GeSi4C5 (space group R3m) / SevenNet-0 (machine-learned potential) / bulk modulus: 202 GPa
SnSiO3 (space group Pm-3m) / DFT-PBEsol / bulk modulus: 222 GPa
Li4Au2PbSn (space group R3m, No. 160) / MACE-MPA-0 (machine-learned potential) / bulk modulus: 51 GPa
Si-XII / MACE-MPA-0 (machine-learned potential) (remark: doubtful: this method may have relaxed the cell to another structure than the given one) / bulk modulus: 67 GPa [expt.: bulk modulus = 108 GPa (Si-XII (r8), pressure derivative fixed at 5, compression)]
beta-InSe / r²SCAN+rVV10+SOC / bulk modulus: 28 GPa [expt.: InSe (γ, R3m): bulk modulus = 24 GPa (single crystal, single-crystal XRD)]
α-NaCoO2 / revPBE / bulk modulus: 137 GPa
GaAlP2 (space group P3m1, No. 156) / DFT-PBEsol / bulk modulus: 86 GPa
InGaP2 (space group P3m1) / DFT-PBEsol / bulk modulus: 73 GPa
SnSi3 (space group P3m1, No. 156) / PET-MAD-S 1.6 (machine-learned potential) / bulk modulus: 72 GPa
Mg3Al (space group Pm-3m, No. 221) / PBE+U / bulk modulus: 44 GPa
Co2Ag2AlP (space group P3m1, No. 156) / SevenNet-l3i5 (machine-learned potential) / bulk modulus: 88 GPa
Pd3In (space group Pm-3m, No. 221) / DFT-PBEsol / bulk modulus: 173 GPa